DFT results

At the SevenNet-l3i5 (machine-learned potential) level, LuAgOSe (P4/nmm) shows a formation energy of -1.94 eV per atom.

According to optPBE-vdW, Fe2CoGe (#123) has a formation energy of -0.07 eV per atom.

According to PBEsol, RhTi4Al5 (P4/mmm) has a formation energy of -0.53 eV per atom.

According to MACE-MPA-0 (machine-learned potential), Nb4Zn (#69) has a formation energy of -0.03 eV per atom.